Calculated properties

MoSi2-type Au₂Al, Sn_{Al} center, 1 in 16
functional: DFT-r2SCAN
substitution energy E_sub: 1.35 eV

Bi2Te3-type In2Te3 (R-3m), Zr substituting for In, 1 in 14
functional: PET-OMAD-S (machine-learned potential)
remark: doubtful: it includes the strain energy of another functional's geometry
substitution energy E_sub: -1.39 eV

AgAlSe2 (P-4m2), Zn substituting for Ag, 1 in 8
functional: DFT-HSE06
remark: doubtful: it includes the strain energy of another functional's geometry
substitution energy E_sub: 0.86 eV

intermetallic Ca₃Ir₄Sn₄ (No. 121), Cd_{Sn} center, 1 in 12
functional: DFT-PBEsol
substitution energy E_sub: 1.33 eV